Computed values

Task: estimate the r2SCAN+rVV10 result for a free-standing (110) slab of tetragonal (P42/nmc) ZrO2 with 6 cation layers (symmetry-constrained bare slab at +1.5% biaxial strain, indexed to a 3.6 × 3.6 × 5.2 Å cell) (remark: not checked against measurements).
Answer: energy of the equally strained crystal that it was cut from relative to the bulk monoclinic (P21/c) phase without strain 79.8 meV per cation

Q: What does PBEsol on r2SCAN+rVV10 geometries give for a freestanding Hf0.5Zr0.5O2 membrane with (111) faces and 5 cation layers, derived from the polar oIII polymorph (Pca2_1) (polarization along c, alternating Hf/Zr cation planes, biaxially strained by +1.5%, bare surfaces) (remark: not checked against measurements)?
A: The energy of the equally strained crystal that it was cut from relative to the bulk monoclinic (P21/c) phase without strain is 73.9 meV per cation and the vacuum level at the polarization's positive face minus that at its negative face is -1.16 eV.